DFT results

r2SCAN gives Ag$_{2}$K$_{2}$S$_{4}$Th [C2/m, No. 12] (+1.6% uniaxial strain along [100]) a lowest optical phonon at the zone centre (negative if imaginary) of 56.30 cm⁻¹.

PBEsol predicts that Ba$_{2}$O$_{6}$SnTi [Fm$\bar{3}$m, No. 225] (at 3 GPa) has a lowest optical phonon at the zone centre (negative if imaginary) of 124.0 cm⁻¹, a mean lattice thermal conductivity at 300 K of 8.149 W/(m K) and a mean lattice thermal conductivity at 300 K with a single isotope of each element of 8.237 W/(m K).

r2SCAN predicts that BeCdPb2P4 [I-4] has a lowest optical phonon at the zone centre (negative if imaginary) of 60.51 cm⁻¹, a mean lattice thermal conductivity at 300 K of 12.41 W/(m K), a lattice thermal conductivity across the c axis at 300 K of 12.81 W/(m K), a lattice thermal conductivity along the c axis at 300 K of 11.61 W/(m K) and a mean lattice thermal conductivity at 300 K with a single isotope of each element of 12.67 W/(m K).

r2SCAN+D3(BJ) gives BiSb$_{3}$Se$_{6}$ [Cm, No. 8] a lowest optical phonon at the zone centre (negative if imaginary) of 43.02 cm⁻¹.

MACE-MPA-0 (machine-learned potential) predicts that NiP$_{3}$Si$_{2}$ [Imm2, No. 44] (+2% uniaxial strain along [100]) has a lowest optical phonon at the zone centre (negative if imaginary) of 98.43 cm⁻¹.

PET-OMat-S (machine-learned potential) gives Cd$_{3}$PbSe$_{4}$ [Pmmm, No. 47] a lowest optical phonon at the zone centre (negative if imaginary) of -46.89 cm⁻¹.

PET-OMat-S (machine-learned potential) gives AsBa$_{2}$K$_{2}$P [P$\bar{4}$m2, No. 115] a lowest optical phonon at the zone centre (negative if imaginary) of 47.69 cm⁻¹.

PBEsol gives Ti5CuAl4 [P4/mmm] a lowest optical phonon at the zone centre (negative if imaginary) of 82.32 cm⁻¹, a resistivity from phonons at 300 K (in the basal plane) of 19.30 μΩ cm, a resistivity from phonons at 300 K (along c) of 43.61 μΩ cm, an electron-phonon coupling constant λ of 0.326 and an electrons' mean free path at 300 K of 5.403 nm.